First-principles data

PBEsol run on MgCdZn2SeS3 [Cm] finished: density = 4.154 g/cm³, mean distance to the nearest neighbour = 2.379 Å, lattice constant a = 14.54 Å, lattice constant b = 3.976 Å, lattice constant c = 6.890 Å, β of the conventional cell = 117.3 °
PBE run on PdPt2Ni(110) surface [Pmmm], 6.7 Å film finished: surface energy = 1.52 J/m²